First-principles data

formula & space group & case & theory & remark & log10 of the diffusivity in m²/s (100 °C) & log10 of the diffusivity in m²/s (400 °C) & log10 of the diffusivity in m²/s (800 °C) & activation energy of diffusion (Arrhenius slope at 400 °C) [eV] & log10 of the diffusion prefactor D0 in m²/s (400 °C) \\
\hline
vanadium disilicide & P6222 & F_i diffusion, along the slowest direction, in the (001) plane & RPBE + harmonic transition-state theory on rescaled r2SCAN geometries and vibrations & not checked against measurements; most of the impurity would be trapped at vacancies, so a measured diffusivity would be lower; reaching this path from the most stable site may cost more & -13.1 & -10.2 & -8.8 & 0.49 & -6.5 \\